Calculated properties

Compound  System  Method  Remark  Result
monoclinic InGa3N4 (010) [wurtzite (11-20)] contacted by orthorhombic YSi (111)  -  r2SCAN+rVV10 with HSE06 band edges  this method failed a lab check: a barrier's change between two metals on one substrate  electron barrier height 0.13 eV; hole barrier height 2.05 eV
Pt(001)/GaAs(001) interface with Te on the As site  1.56×10¹⁴ cm⁻²  DFT (r2SCAN)  a lone dopant may differ; an idealized interface; this method failed its lab check on Si and Ge  n-type Schottky barrier height 0.60 eV; valence-band Schottky barrier 0.36 eV
Fm-3m TiN(100) on P2/c ZnWO4(010)  -  r2SCAN+rVV10 with HSE06 band edges  this method failed a lab check: a barrier's change between two metals on one substrate  electron barrier height 0.20 eV; hole barrier height 4.14 eV
trigonal SnSe2 (0001) contacted by cubic Pd (100)  -  r2SCAN+rVV10 with HSE06 band edges  this method failed a lab check: a barrier's change between two metals on one substrate  electron barrier height 0.16 eV; hole barrier height 1.10 eV